## Al3Ni in Pnma, rearranged defect that replaces one Al with O
PBEsol results
remark: not checked against measurements
formation energy relative to that of interstitial O next to a vacancy of Al, vacancy on the 8d Al site: -0.58 eV